Simulation summary

RPBE predicts that the (11-20) surface of HfSiC2 (R3m) (5.0 Å film) has an IP of 3.55 eV.
DFT (PBE) gives MgGeO3 (C2/m) an E_f of -2.03 eV per atom. Measurements on MgGeO3 (phase not stated) find a formation enthalpy of -1208.3 kJ/mol (298 K).